Co10NiCu (P3m1), Ru substituting for Co (site 2 of 10), 10% Ru | PBEsol | DOS within ~0.4 eV of E_F: 1.020 states/eV per atom | spin polarization near E_F: -38.56 % | total magnetization of the cell: 14.31 μB | largest local magnetic moment (spin contribution): 1.696 μB
Hf3Cu2Zn9 (#12), neutral zinc-on-hafnium antisite (18-fold site), 28-atom cell | PBEsol | DOS within ~0.4 eV of E_F: 0.420 states/eV per atom
Hf2Ti4In2C (#139), neutral indium-on-titanium antisite, 36-atom cell | PBEsol | DOS within ~0.4 eV of E_F: 0.963 states/eV per atom
Mg5In6Ga (#71), substitutional cadmium on the magnesium site (site 3 of 3), 10% Cd | PBEsol | DOS within ~0.4 eV of E_F: 0.387 states/eV per atom